Computed values

Within r²SCAN, ordered Mg2Sn0.5Si0.5 in R-3m, No. 166 is found to have an average on-site IFC (Mg) of 66 N/m, an average on-site IFC (Sn) of 112 N/m and an average on-site IFC (Si) of 92 N/m.

Sb4 Se7 Sn1 in P-3m1, No. 164 was studied in r²SCAN+rVV10, where its average on-site IFC (Sn) equals 53 N/m, its average on-site IFC (Sb) equals 71 N/m and its average on-site IFC (Se) equals 65 N/m.

Within r²SCAN, Ca1 Cd2 O4 Rb2 in C2/m, No. 12 is found to have an average on-site IFC (Rb) of 46 N/m, an average on-site IFC (Ca) of 106 N/m, an average on-site IFC (Cd) of 175 N/m and an average on-site IFC (O) of 117 N/m.

Hf1 Mn2 Te4 in C2/m, No. 12 was studied in r²SCAN+rVV10, where its average on-site IFC (Mn) equals 60 N/m, its average on-site IFC (Hf) equals 116 N/m and its average on-site IFC (Te) equals 95 N/m.